Calculations on MgAgInTe3 (Cm) (on the lattice of MgAgGaTe3) with HSE yield a mean nearest-neighbour distance of 2.723 Å and an average distance from the In site to its 4 nearest neighbors of 2.767 Å. With GGA-PBEsol, we obtain for BaRhO6Br (P312) (on the lattice of BaRhO6I) a second-order elastic constant C44 of 31.17 GPa, a Voigt-Reuss-Hill Poisson ratio ν_VRH of 0.272, a longitudinal wave speed cL in a polycrystal of 4.927 km/s, a transverse sound velocity vt of the polycrystalline aggregate of 2.757 km/s and a θD from elastic constants of 366.1 K.